Within rev-vdW-DF2, the dissociative step AlO → Al + O with all species adsorbed on Al/Ru-terminated RuAl(110) (remark: this method missed its lab check) is found to have an activation barrier from the adsorbed reactant of 0.24 eV.
The Ge-vacancy pair (Ge_Y–V_O) in cubic Y2O3 [Ia-3, No. 206] (in its lowest form at each charge) was studied in DD-r²SCAN (remark: not checked against measurements), where its lowest principal value of the elastic dipole (positive if it expands the crystal) (charge +3, Fermi level at the valence band top) equals -11.5 eV, its middle principal value of the elastic dipole (positive if it expands the crystal) (charge +3, Fermi level at the valence band top) equals -7.3 eV and its highest principal value of the elastic dipole (positive if it expands the crystal) (charge +3, Fermi level at the valence band top) equals -3.1 eV.
A Ga atom (with a share of the trapped electrons; neighbours O at 1.93, 1.94 and 2.00 Å; nearest metal In at 2.66 Å; 2.24 Å from the defect) at an O vacancy holding one H (charge -1; as H on metal; the missing O was bonded to 2 In and 1 Ga; nearest metals In at 2.0 Å, Ga at 2.2 Å, In at 2.3 Å, In at 3.4 Å and Ga at 3.6 Å) in amorphous In-Ga-Zn oxide (In:Ga:Zn = 3:1:1) was studied in HSE06 on r²SCAN geometries (remark: such values missed their lab check; a learned potential made the glass; metals trap two of the electrons, and in HSE06 such forms are almost never as stable as charge +1), where its quadrupole coupling C_Q of ⁷¹Ga equals 15.8 MHz and its field-gradient asymmetry η equals 0.26.
the reaction Ru(acac)2(CO)2* → Ru(acac)(CO)2* + acac* on Ru(0001) precovered with 3.8 NH per nm² (1.59 nm² cell, acac: acetylacetonate) was studied in harmonic transition-state theory on RPBE//rev-vdW-DF2 (remark: any barrier to entering the layer is left out; DFT didn't follow the whole path; may be too fast, as any rise to the separated fragments isn't counted), where its log10 of the reaction probability per collision from the gas (300 °C, if the layer doesn't block it) equals -25.0.
Within DFT (PBEsol), the band of the symmetric Pt-O stretch of O bonded to three Pt (one mode per cell) at the reacting site after the step MoO2Cl2 → MoOCl2* + O* on bare Pt(111) surface (1.1 nm² cell) (remark: not checked against measurements; the product may have lower forms) is found to have an infrared intensity (per cell, field normal to the surface) of 1.2 km/mol.
The band of the bend of OH bonded to Si (mixed with the Si-O stretch of OH bonded to Si; motion of the slab's own bonds; the lower in wavenumber of 2 such; one mode per cell) at the reacting site before the step Zn-O-H* + Hf(NMe2)4 → Zn-O-Hf(NMe2)3* + HNMe2 (earlier: ZnMe2 binds at O-H and loses Me as CH4, then H2O replaces the grafted group's Me with OH, releasing CH4) on Q³ α-cristobalite SiO2(101) surface (4.9 SiOH nm⁻²) (1.6 nm² cell) was studied in rev-vdW-DF2 (remark: not checked against measurements), where its infrared intensity (per cell, field normal to the surface) equals 3.2 km/mol.
Within r²SCAN+rVV10, the reaction Si-H* + Ge(OEt)4 → Si-Ge(OEt)3* + EtOH (ligand exchange on a hydrogen-ended surface) on H/Si(100)-(2×1) with one H at each end of every dimer (1.18 nm² cell) (remark: not checked against measurements; crowded by its periodic images) is found to have an activation barrier (from the adsorbed state) of 1.45 eV, a transition-state energy (relative to the separated reactants) of 0.85 eV, a reverse barrier (from the adsorbed products) of 1.86 eV and an overall barrier (largest rise from any state to a later one, desorption included) of 1.45 eV.
The Ca-Fe pair (Ca_Ga–Fe_Ga) in wurtzite GaN (charge -1, spin 5/2, about Cs symmetry, nucleus: Ga with 4 N at 1.95 to 1.96 Å, 3.16 Å from the atom with the most spin) was studied in hybrid DFT (HSE06) (remark: the isotropic part lacks core polarization), where its principal ⁶⁹Ga hyperfine value (smallest in size) equals 4.78 MHz, its principal ⁶⁹Ga hyperfine value (middle in size) equals 5.56 MHz and its principal ⁶⁹Ga hyperfine value (largest in size) equals 7.65 MHz.